Calculated properties

bare Ru(0001), surface Ru atom (bonded to 9 Ru, and to W of the adsorbate; level with the adsorbate-free surface's top heavy atom) beside the adsorbed product of the step WF6 → WF5* + F*, coverage 0.99 per nm²; r2SCAN ΔSCF on r2SCAN+rVV10 geometries (remark: its lab check passed, but had no case like this; the product may have lower forms); core-level Ru 3d5/2 binding energy (from the Fermi level, calibrated to one measured line): 279.83 eV; core-level Ru 3d5/2 binding-energy shift (relative to the substrate's own line): -0.17 eV; initial-state part of the Ru 3d5/2 shift (relative to the substrate's own line): -0.38 eV; final-state (screening) part of the Ru 3d5/2 shift (relative to the substrate's own line): 0.21 eV
bare RuAl(110), surface Ru atom (bonded to 6 Al and 4 Ru, and to 2 O of the adsorbate; 0.1 Å above the adsorbate-free surface's top heavy atom) beside reacted O3 (split into 3 × O (on Al and Ru)), coverage 1.00 per nm²; r2SCAN ΔSCF on r2SCAN+rVV10 geometries (remark: its lab check passed, but had no case like this; its calibration, in a metal, may not carry over; other products may be lower); core-level Ru 3d5/2 binding energy (from the Fermi level, calibrated to one measured line): 279.49 eV